We ran DFT-r2SCAN on a-Ge<sub>2</sub>Se<sub>2</sub>S (remark: a learned potential made the glass) and found that its dielectric constant κ (static) is 12.3.

When amorphous indium magnesium gallium zinc oxide (Mg/(In+Mg+Ga+Zn) = 0.21, Ga/(In+Mg+Ga+Zn) = 0.16, Zn/(In+Mg+Ga+Zn) = 0.07) is calculated with DFT-r2SCAN (remark: a learned potential made the glass), the dielectric constant κ (static) is 13.6.

We ran DFT-r2SCAN on a-SiAlSrON (25.8 at.% Si, 13.3 at.% Al, 2.5 at.% Sr, 27.5 at.% O and 31 at.% N) (remark: a learned potential made the glass) and found that its dielectric constant κ (static) is 8.79.

We ran DFT-r2SCAN on a-SiAlON (39.7 at.% Si, 2.1 at.% Al, 9.9 at.% O and 48.4 at.% N) (remark: a learned potential made the glass) and found that its dielectric constant κ (static) is 8.10.